DFT results

Formula & Space group & System & Theory & Remark & Result \\
\hline
titanium orthosilicate (TiSiO$_{4}$) & Pnc2 & - & rigid-ion Morse (force field) & doubtful: it relaxed to a cell whose proportions differ from the given one's by over 8% & lowest ω$_{opt}$(Γ) (< 0 if imaginary) 166.6 cm⁻¹ \\
Ba$_{2}$SrHf$_{3}$O$_{9}$ (barium strontium hafnium oxide) & P$\bar{3}$m1 & - & r²SCAN & - & electron effective mass 0.47 m_0 \\
Ir-Cu compound IrCu$_{3}$ & P$\bar{6}$m2 & - & r²SCAN & - & ρ 12.75 g cm⁻³; average nearest-neighbor distance 2.547 Å; a 2.617 Å; lattice parameter c 8.407 Å; average Ir-site bond length (12 nearest neighbors) 2.636 Å \\
GaSF & R3m & external pressure of 4 GPa & LDA & - & computed VBM–CBM gap 3.17 eV \\
CuAl6Si2 & P-62m & - & MACE-MPA-0 (machine-learned potential) & without LO-TO splitting & maximum zone-center phonon frequency (no LO-TO splitting) 338 cm⁻¹ \\
Sr$_{2}$MgZnN (strontium magnesium zinc nitride) & P4/mmm & - & HSE06 & - & single-crystal elastic constant C33 94.65 GPa; single-crystal elastic constant C44 24.78 GPa; Poisson's ratio (Voigt–Reuss–Hill average) 0.254; speed of sound (longitudinal, polycrystalline) 4.516 km/s; polycrystalline shear wave velocity 2.593 km/s; Θ$_{D}$ (elastic) 296.1 K \\
GaCl$_{2}$I & C2/m & external pressure of 1.5 GPa & r2SCAN+D3(BJ) & - & lowest ω$_{opt}$(Γ) (< 0 if imaginary) 38.84 cm⁻¹ \\
Ca-Mg-In compound CaMgIn$_{2}$ & Fm$\bar{3}$m & - & LDA & without LO-TO splitting & maximum zone-center phonon frequency (no LO-TO splitting) 190 cm⁻¹ \\
ordered AlP$_{0.625}$Sb$_{0.375}$ & Pm & - & r²SCAN & - & formation energy -0.50 eV per atom \\
Ti-Nb-V-W compound TiNbVW & F$\bar{4}$3m & (001) biaxial strain, ε = +1.5% & WC & - & density of states N(E) averaged over approximately E$_{F}$ ± 0.2 eV 1.707 states/eV per atom; mean Fermi velocity ⟨v$_{F}$⟩ 3.718 10⁵ m/s \\
Zn3Se2Te & Pmm2 & - & PBEsol & - & computed minimum direct energy gap 0.878 eV \\
RbCdYBr5Cl & P1 & -1% uniaxial strain along [001] & HSE06 & - & computed VBM–CBM gap 4.65 eV \\